First-principles data

Compound; Space group; Theory; net magnetic moment μ [Bohr magnetons per atom]
niobium titanium oxide NbTiO₄; P4/mmm; LAK; 0.17